Computed values

When monoclinic (P21/c) ZrO2 with Cr on 18.8% of the cation sites and compensating vacancies on 4.69% of the O sites (stress-free, one quasi-random Zr26Cr6O61 cell) is calculated with r2SCAN+rVV10, the mean Born effective charge of Cr is 3.32 e, the mean Born effective charge of Zr is 5.29 e and the mean Born effective charge of O is -2.58 e.